First-principles data

Within GGA-PBEsol, tetragonal vanadium niobium oxide VNbO$_4$ (P-42$_1$m, No. 113) is found to have an energy of formation of -2.62 eV/atom.

Within DFT-LDA, a (110)-oriented alpha-elemental tantalum surface (film thickness 18.6 Å) is found to have a density of states within about 0.2 eV of the Fermi level of 1.298 states/eV per atom.